Computed values

Calculations on GaPSe2S2 (P21/c) with HSE yield a volume of 28.8 Å³/atom.

Calculations on NbFeTe3 (P2_1/m, #11) with r²SCAN+rVV10 yield a gain of the lowest order found, collinear or not, over the try's own of 0.0 meV per magnetic atom, a gain of a non-collinear order with the crystal held of 0.0 meV per magnetic atom, a gain of a non-collinear order over the lowest collinear one of 0.0 meV per magnetic atom, a gain of a non-coplanar order over the lowest flat or collinear one of 0.0 meV per magnetic atom, a lead of the lowest order, collinear or not, over parallel spins of 82 meV per magnetic atom and a magnetisation with spins free to turn of 0.00 T.

With r²SCAN+rVV10, we obtain for N2H8S5 (P2_1/c, #14) a bulk modulus of 17 GPa.

Calculations on FeCaSi2O6 (C2/c, #15) (bands: r2scan) with constrained RPA (on r²SCAN's bands without spin) yield a repulsion U in the frontier d bands by constrained RPA of 6.3 eV, a Hund's coupling J in the frontier d bands by constrained RPA of 0.59 eV and a ratio U/W of the frontier d bands by constrained RPA of 2.28.